| Crystal | Symmetry | Theory | Result | observed |
|---|---|---|---|---|
| Ir1 Mn3 | I4/mmm, #139 | DFT-r2SCAN | maximum local moment m<sub>max</sub> 3.70 μ_B; spontaneous magnetization 0.00 T; spin polarization ratio at the Fermi energy (absolute value) 0.00 %; magnetic energy difference ΔE = E<sub>other</sub> − E<sub>FM</sub> (lowest-energy other order) -259 meV per magnetic atom | Ir1 Mn3 (L12 (AuCu3 type), Pm-3m): ordered moment = 2.6 μB (for Mn) |
| Mn3 Ni2 O8 | C2/m, #12 | DFT-r2SCAN | maximum local moment m<sub>max</sub> 2.47 μ_B; spontaneous magnetization 0.46 T; magnetic energy difference ΔE = E<sub>other</sub> − E<sub>FM</sub> (lowest-energy other order) -91 meV per magnetic atom | - |
| NiSi2O5 | P1 | r2SCAN+U | maximum local moment m<sub>max</sub> 1.68 μ_B; spontaneous magnetization 0.00 T; magnetic energy difference ΔE = E<sub>other</sub> − E<sub>FM</sub> (lowest-energy other order) -71 meV per magnetic atom | - |
| Fe1 H1 Mn1 O3 | P2<sub>1</sub>/m, #11 | r2SCAN+U+rVV10 | maximum local moment m<sub>max</sub> 4.13 μ_B; spontaneous magnetization 0.00 T; magnetic energy difference ΔE = E<sub>other</sub> − E<sub>FM</sub> (lowest-energy other order) -94 meV per magnetic atom | - |